Calculated properties

1. ZnPdF$_{6}$ in R-3, substitutional Li impurity at the Zn site, growth conditions giving the lowest defect formation energy: r2SCAN with HSE06 band edges (remark: further charges may be stable) formation energy (charge 0, Fermi level at VBM) 1.64 eV, formation energy (charge -1, Fermi level at VBM) 2.76 eV
2. orthorhombic Ta$_{3}$N$_{5}$, substitutional Zr impurity at the Ta site, direct coordinates 0 0.2 0.25, Wyckoff symbol 4c: r2SCAN with HSE06 band edges ε(-/3+) − E$_{v}$ 0.67 eV, E$_{c}$ − ε(-/3+) 1.57 eV
3. Na$_{2}$SrMg(PO$_{4}$)$_{2}$(001) surface in C2/c, terminated by half a layer of Sr over O, from the bulk band edges: r²SCAN CBM depth below vacuum -0.13 eV
4. AlN, defect pair of a substitutional Li impurity at the Al site and a substitutional B impurity at the Al site: HSE06 (remark: the host may rearrange around B_Al–Li_Al(+1)) ε(0/+) − E$_{v}$ 0.65 eV, E$_{c}$ − ε(0/+) 4.94 eV
5. TaCoP in Pnma, (210) surface, ending in P over Ta: r²SCAN specific surface energy 1.96 J m⁻²
6. V$_{3}$Si$_{0.5}$Sb$_{0.5}$ in Pm-3n, statistically disordered mixed crystal: r²SCAN average vanadium–silicon nearest-neighbour (NN) separation 2.63 angstrom, average vanadium–antimony nearest-neighbour (NN) separation 2.73 angstrom
7. Sr$_{2}$Pt$_{3}$In$_{4}$(21-30) surface in P-62m, terminated by In over In (out of PtIn$_{2}$), Pt, Pt (out of PtIn), In, SrIn (out of SrPtIn), SrPt (out of SrPtIn), In, Pt (out of Sr$_{2}$Pt) and Sr and, on the other side, terminated by 2 Sr (out of Sr$_{2}$Pt) over Pt, In (out of SrPtIn), Pt (out of SrPtIn), In, Pt, In, In (out of PtIn), PtIn (out of PtIn$_{2}$), In, In, 2 In, Pt and Sr: r²SCAN average surface energy 0.94 J m⁻², directionally averaged mean tensile surface stress f 0.9 N/m
8. GaN, substitutional Mg impurity at the Ga site: HSE06 total magnetic moment in charge state 0 1 μ_B, total magnetic moment in charge state -1 0 μ_B